DFT results

AlPt2Y (Pnma) / r2SCAN meta-GGA / D(EF) 0.50 per eV per atom
In3Sb2 (P-3m1) / r2SCAN+rVV10 / D(EF) 0.33 per eV per atom
Ce2Rb3Se6Th (C2/m) / r2SCAN+rVV10 / D(EF) 0.69 per eV per atom
Ca6P2NS (P21/c) / r2SCAN meta-GGA / D(EF) 0.16 per eV per atom